LDA predicts that substitutional Fe on the Co site in cubic HfMnCoNi (space group F-43m) (doped with 12.5% iron) has a N(E) within ~0.4 eV of E_F of 0.926 states/eV per atom, a degree of spin polarisation around E_F of -20.61 %, a total spin magnetic moment of the cell of 31.23 μB and a largest on-site spin moment of 2.930 μB.
rSCAN gives orthorhombic Hf₂Co₃GeSi₃ (space group Amm2) a N(E) within ~0.4 eV of E_F of 0.589 states/eV per atom.
SCAN predicts that trigonal Si₃CGe₂ (space group P3m1) has a N(E) within ~0.4 eV of E_F of 0.112 states/eV per atom.
PBE+D3 predicts that a neutral In-on-Al antisite (site 1 of 3) in monoclinic InAl₃N₃P (space group Cm) (calculated in a cell of 24 atoms) has a N(E) within ~0.4 eV of E_F of 0.121 states/eV per atom.
rev-vdW-DF2 gives orthorhombic TiWTa₄Al₁₈ (space group Cmmm) a N(E) within ~0.4 eV of E_F of 0.221 states/eV per atom.
GGA-PBEsol predicts that a 2D slab of ScNbSe₆ has a N(E) within ~0.4 eV of E_F of 0.284 states/eV per atom.
RPBE predicts that rock-salt InTe has a N(E) within ~0.4 eV of E_F of 0.455 states/eV per atom.
LDA gives TaWTe4 (space group P-6m2) (under -3% of biaxial strain in the (0001) plane) (remark: doubtful) a N(E) within ~0.4 eV of E_F of 0.476 states/eV per atom.
GGA-PBE gives substitutional Ni on the Si site in tetragonal LaRu₂Si₂ (space group I4/mmm) (sublattice concentration 1/10) a N(E) within ~0.4 eV of E_F of 0.598 states/eV per atom.
GGA-PBEsol predicts that monoclinic WMoTe₄ (space group Pm) has a N(E) within ~0.4 eV of E_F of 0.322 states/eV per atom.
PBE+D3(BJ) gives monoclinic MoW₃Te₈ (space group Pm) a N(E) within ~0.4 eV of E_F of 0.310 states/eV per atom.
GGA-PBEsol predicts that substitutional Ru on the Ni site in cubic LiNiGa₂ (space group Fm-3m) (sublattice concentration 1/8) has a N(E) within ~0.4 eV of E_F of 0.312 states/eV per atom.
r²SCAN gives the neutral C vacancy in rhombohedral Zr₂CN (space group R-3m) (calculated in a cell of 28 atoms) a N(E) within ~0.4 eV of E_F of 0.258 states/eV per atom.
GGA-PBEsol predicts that La2LiAg3 (space group R-3m) has a N(E) within ~0.4 eV of E_F of 1.012 states/eV per atom.
GGA-PBEsol predicts that the neutral S vacancy (site 2 of 2) in orthorhombic Sn₂S₃Te (space group Ima2) (calculated in a cell of 24 atoms) has a N(E) within ~0.4 eV of E_F of 0.196 states/eV per atom.
LDA predicts that Hf2SiGe (space group Pmmm) has a N(E) within ~0.4 eV of E_F of 0.486 states/eV per atom.
TPSS gives substitutional Sb on the S site (next to 3 Nb) in hexagonal NbWS₄ (space group P-6m2) (doped with 6.25% antimony) a N(E) within ~0.4 eV of E_F of 0.326 states/eV per atom.
r²SCAN predicts that the neutral Al vacancy (next to 8 Al, 3 Nb and 1 Ti) in monoclinic TiNbAl₆ (space group C2/m) (calculated in a cell of 24 atoms) has a N(E) within ~0.4 eV of E_F of 0.467 states/eV per atom.
r²SCAN gives TaMoS3Se (space group P3m1) (remark: doubtful) a N(E) within ~0.4 eV of E_F of 0.334 states/eV per atom.
GGA-PBEsol predicts that tetragonal ThNi₂Ge₂ (space group I4/mmm) (with +0.75% equibiaxial strain parallel to (001) in the ordered crystal's frame) has a N(E) within ~0.4 eV of E_F of 0.651 states/eV per atom.
GGA-PBEsol gives substitutional Bi on the Mo site in rhombohedral TaWMoN₃ (space group R3) (sublattice concentration 1/4) a N(E) within ~0.4 eV of E_F of 0.411 states/eV per atom.
r²SCAN predicts that tetragonal MgSc₂Ga₂ (space group P4/mbm) has a N(E) within ~0.4 eV of E_F of 0.623 states/eV per atom.
LDA gives substitutional Bi on the Se site (site 1 of 2) in monoclinic Pt₂SSe₂Te (space group Pm) (doped with 12.5% bismuth) a N(E) within ~0.4 eV of E_F of 0.285 states/eV per atom.
LDA predicts that hexagonal HfAl (space group P-6m2) has a N(E) within ~0.4 eV of E_F of 0.936 states/eV per atom.
PBE+D3 gives substitutional Al on the Pb site in antifluorite Mg₂Pb (doped with 25% aluminum) a N(E) within ~0.4 eV of E_F of 0.270 states/eV per atom.
LAK gives cubic Hf₃ZrN₄ (space group Pm-3m) a N(E) within ~0.4 eV of E_F of 0.303 states/eV per atom.
GGA-PBE gives substitutional Sb on the Ge site in trigonal GeSi₂C₂Sn (space group P3m1) (sublattice concentration 1/9) a N(E) within ~0.4 eV of E_F of 0.145 states/eV per atom.
LDA predicts that hexagonal MnNiP (space group P-62m) has a N(E) within ~0.4 eV of E_F of 0.701 states/eV per atom and a largest on-site spin moment of 2.215 μB.
r²SCAN predicts that Al6As (space group R-3m) (remark: doubtful: the average over energy may be far from the value at the Fermi level itself, and can even change the other way) has a N(E) within ~0.4 eV of E_F of 0.318 states/eV per atom.
GGA-PBE gives a neutral O interstitial in trigonal PdNi₂ (space group P-3m1) (calculated in a cell of 27 atoms) a N(E) within ~0.4 eV of E_F of 1.448 states/eV per atom, a degree of spin polarisation around E_F of -57.89 % and a largest on-site spin moment of 0.766 μB.
r²SCAN gives a neutral N interstitial in orthorhombic TaW (space group Cmmm) (calculated in a cell of 32 atoms) a N(E) within ~0.4 eV of E_F of 0.584 states/eV per atom.
r²SCAN+D3(BJ)-ATM predicts that trigonal Nb₂S₃Se (space group P3m1) (remark: doubtful) has a N(E) within ~0.4 eV of E_F of 0.665 states/eV per atom.